First-principles data

ordered YSc0.5Ga0.5N2 [P4mm] (at the lattice parameters of Y2ScInN4) was studied in WC, where its hole mass (harmonic mean over directions) equals 0.350 m_e. ordered MoS1.5Se0.5 [P3m1] was studied in WC, where its hole mass (harmonic mean over directions) equals 0.778 m_e. When unstrained CrSi2 (C40, P6222) is measured, the hole mass is 3.2 m_e (density-of-states). C40 CrSi2 (uniaxial strain ε = +2.4% along [0001]) was studied in DFT (PBEsol), where its hole mass (harmonic mean over directions) equals 1.109 m_e, its energy relative to the unstrained cell equals 7.572 meV/atom and its uniaxial stress, positive in tension equals 8.494 GPa. Ba3 O9 Sn2 Ti1 [P4/mmm] ((100) biaxial strain, ε = +1.6%) was studied in DFT (PBEsol) (remark: doubtful), where its hole mass (harmonic mean over directions) equals 1.258 m_e.